Calculated properties

## Ge₅Te₂S₈ (I4̄, #82)
r2SCAN meta-GGA results
magnetic moment: 0.00 μB per atom

## HfTa2Nb2W12Os2 (R-3m)
r2SCAN meta-GGA results
shear modulus: 141 GPa
Young's modulus: 364 GPa

## Os₄TlSb₁₂ (Im3̄, #204)
r2SCAN meta-GGA results
computed band gap: 0.00 eV

## Rb₂NaGdH₆ (Fm3̄m, #225)
r2SCAN meta-GGA results
remark: the magnetic order is undecided
largest atomic moment: 6.84 μB
magnetisation: 0.00 T
lead of parallel spins over the best other order: -0.4 meV per magnetic atom

## CaY₁₄HfON₁₅ (P4mm, #99)
r²SCAN+rVV10 results
volume: 14.3 Å³ per atom

## Hf₃N₄ (hafnium(IV) nitride) (I4/mmm, #139), (001) surface plane
r2SCAN meta-GGA results
surface energy: 1.44 J/m²

## BeGaSiN₃ (P2₁, #4)
HSE06 hybrid DFT results
computed band gap: 5.77 eV

## AlHfTaN₄ (P2₁/c, #14)
r2SCAN meta-GGA results
bulk modulus: 279 GPa

## Li₂AgIn₄Rh₅F₃₀ (P3̄, #147)
r2SCAN meta-GGA results
magnetic moment: 0.00 μB per atom

## Sm₄Cd₂PdPtO₁₂ (P2₁/c, #14)
r2SCAN meta-GGA results
density: 8.49 g/cm³
energy above competing phases: 14 meV/atom

## KDyO₂ (R3̄m, #166)
HSE06 hybrid DFT results
formation energy: -2.83 eV per atom

## Cr₄ReB₃(102) surface (I4/mcm, #140)
r2SCAN meta-GGA results
work function: 4.52 eV

## K2NaYF6 (P21/c)
r²SCAN+rVV10 results
volume: 16.0 Å³ per atom

## ThBi2 (Pnma), compare: structure
BEEF-vdW against the same structure relaxed again results
energy in BEEF-vdW above the lower structure in its try's report: 1 meV per atom

## ScHf₆N₈ (Fm3̄m, #225)
r2SCAN meta-GGA results
magnetic moment: 0.00 μB per atom

## W₂Tc₃(100) surface (P4₂/mnm, #136)
r2SCAN meta-GGA results
work function: 4.54 eV

## Sr₈Ca₈Y₇Ru₈O₄₅(BO₃) (P1, #1)
HSE06 hybrid DFT results
remark: the magnetic order is undecided
largest atomic moment: 1.67 μB
magnetisation: 0.00 T
lead of parallel spins over the best other order: -17 meV per magnetic atom

## Sc₂ZrGa (P3̄m1, #164)
r2SCAN meta-GGA results
bulk modulus: 80 GPa

## NaCa₂Mn₂(AsO₄)₃ (I4₁/acd, #142)
r²SCAN+U results
formation energy: -2.21 eV per atom

## Na₂ThIr₄Si₄ (I4/mmm, #139)
r2SCAN meta-GGA results
density: 9.62 g/cm³
cohesive energy: 5.78 eV/atom
states at Fermi level: 0.52 per eV per atom

## MgHf₂N₃ (Immm, #71)
r2SCAN meta-GGA results
shear modulus: 178 GPa
Young's modulus: 427 GPa

## GaB₂N₃ (Cmc2₁, #36)
a calculation of effective masses (r²SCAN on HSE06's structure, without spin-orbit coupling) results
distance from the electrons' edge to the other spin's: 0.00 eV
electrons' distance to the next band at their edge: 1.23 eV
holes' least distance to the next band, among the states near their edge: 0.00 eV
hole mass in the lightest direction: 0.93 mₑ
hole mass in the heaviest direction: 1.46 mₑ
distance from the holes' edge to the other spin's: 0.00 eV

## Fe₂TaGe (Fm3̄m, #225)
r2SCAN meta-GGA results
bulk modulus: 194 GPa

## SrAl2C2 (Fddd)
r2SCAN meta-GGA results
volume: 14.0 Å³ per atom